{"compound": "Sr2Se3", "space_group": "P-1", "method": "r2SCAN", "remark": "doubtful", "directionally averaged hole effective mass (harmonic mean) [m₀]": 0.869}
{"compound": "elpasolite Cs2NaYBr6", "space_group": "Fm-3m", "system": "+0.8% biaxial strain in the (001) plane", "method": "BLYP", "remark": "doubtful", "directionally averaged hole effective mass (harmonic mean) [m₀]": 1.579}
{"compound": "Mg2TiO4", "space_group": "P-3m1", "method": "PBEsol", "directionally averaged hole effective mass (harmonic mean) [m₀]": 2.510}
{"compound": "K4Li2AlGaP4", "space_group": "I222", "system": "+1.5% biaxial strain in the (001) plane, other dimensions held", "method": "PBEsol", "directionally averaged hole effective mass (harmonic mean) [m₀]": 1.595, "strain energy [meV atom⁻¹]": 2.260, "average of the two in-plane principal stresses (tension taken as positive) [GPa]": 1.110}